Simulation summary

Calculations on YPt$_{2}$Zn$_{2}$ (P2$_{1}$/m) with r2SCAN yield a ρλ product along the least favorable axis of 26.5 ×10⁻¹⁶ Ω m².
With r2SCAN, we obtain for IrPd$_{2}$Bi$_{4}$ (C2/m) an iridium 5d density of states at the Fermi energy per eV per iridium atom of 0.58, a palladium 4d density of states at the Fermi energy per eV per palladium atom of 0.23, a bismuth 6s density of states at the Fermi energy per eV per bismuth atom of 0.043 and a bismuth 6p density of states at the Fermi energy per eV per bismuth atom of 0.40.
With r2SCAN, we obtain for WMoRh (I4mm) an average interband contribution to Im(ε) in the 800–2500 nm range of 49.
Calculations on Mo$_{2}$Pd$_{3}$Pt (Pmm2) with r2SCAN yield an imaginary part of the interband dielectric function at 0.5 eV of 48, an imaginary part of the interband dielectric function at 0.75 eV of 47, an imaginary part of the interband dielectric function at 1 eV of 56, an imaginary part of the interband dielectric function at 1.25 eV of 44, an imaginary part of the interband dielectric function at 1.5 eV of 35 and an imaginary part of the interband dielectric function at 2 eV of 32.
With r2SCAN, we obtain for Ag$_{3}$TiF$_{9}$ (Cc) a heat of formation of -2.18 eV per atom.
Calculations on SrAg4Al9 (I4/mcm) with r2SCAN yield a heat of formation of -0.10 eV per atom.
With r2SCAN, we obtain for DyCuS$_{2}$ (Pnma) an electron occupation of the 5d subshell per dysprosium atom of 1.9, an electron occupation of the 3d subshell per copper atom of 9.7, a normalized first moment of the occupied Cu 3d projected density of states about the VBM of -1.86 eV, an electron occupation of the 3p subshell per sulfur atom of 4.8 and a normalized first moment of the occupied S 3p projected density of states about the VBM of -3.26 eV.
With HSE06, we obtain for CuPd$_{2}$O$_{4}$ (Fd$\bar{3}$m) a calculated band gap E$_{g}$ of 0.00 eV.
Calculations on Ni5Ga2Te4 (P-3m1) with r2SCAN+rVV10 yield a spectral width of the indefinite-permittivity range of 0.00 eV and an average interband contribution to Im(ε) in the 800–2500 nm range of 43.
Calculations on C$_{22}$H$_{32}$NiO$_{4}$P$_{2}$S$_{4}$ (P$\bar{1}$) with r2SCAN+rVV10 yield a G-modulus of 5.7 GPa, a modulus of elasticity in tension of 14.5 GPa, a Poisson's ratio (μ) of 0.27, a crystal density of 1.57 g cm⁻³, a bulk modulus (K) of 8.7 GPa and a universal elastic anisotropy (A$_{U}$) of 2.7.
Calculations on Mg$_{2}$In (P$\bar{6}$2m) with r2SCAN yield an imaginary part of the interband dielectric function at 0.5 eV of 45, an imaginary part of the interband dielectric function at 0.75 eV of 52, an imaginary part of the interband dielectric function at 1 eV of 39, an imaginary part of the interband dielectric function at 1.25 eV of 45, an imaginary part of the interband dielectric function at 1.5 eV of 67 and an imaginary part of the interband dielectric function at 2 eV of 32.
Calculations on CsPSeS$_{2}$ (Immm) with r2SCAN+rVV10 yield a hull distance of 5 meV/atom, a crystal binding energy relative to isolated atoms of 3.42 eV per atom and a crystal density of 3.38 g cm⁻³.